First-principles data

rhombohedral CdGeCl$_6$ [R$\bar{3}$, No. 148] by hybrid DFT (HSE06) → compression modulus 27 GPa
H4MnNBr3 [P63] by PET-OMat-S (machine-learned potential) (remark: not the ground state) → compression modulus 10 GPa
Nb4Mn4Ni4Zn3Ga [P-43m] by DFT-PBEsol → compression modulus 206 GPa
Hf2MoSiC4 [P3m1], P3m1 order with 30% unlike pairs by PET-MAD-S 1.6 (machine-learned potential) → compression modulus 170 GPa
Sr5Pd [P4/mmm] by SevenNet-0 (machine-learned potential) → compression modulus 16 GPa
monoclinic Pd$_4$CuGa [C2/m, No. 12] by PET-OMAD-S (machine-learned potential) → compression modulus 174 GPa
orthorhombic Pt$_6$Zn$_3$Al$_2$Ga [Cmmm, No. 65] by PET-OMat-S (machine-learned potential) → compression modulus 171 GPa
Zr5WZn2 [I4/mmm], on the lattice of Ti5WZn2 by PET-OMAD-S (machine-learned potential) → compression modulus 229 GPa
cubic GdSn$_3$ [Pm$\bar{3}$m, No. 221] by MACE-MPA-0 (machine-learned potential) (remark: not the ground state) → compression modulus 63 GPa
Li3CoC4 [Immm] by DFT (r2SCAN) → compression modulus 72 GPa
URuAl5 [P4/mmm] by MACE-MPA-0 (machine-learned potential) (remark: not the ground state) → compression modulus 107 GPa
rhombohedral SrBr$_2$ [R$\bar{3}$m, No. 166] by r2SCAN+D3(BJ) → compression modulus 15 GPa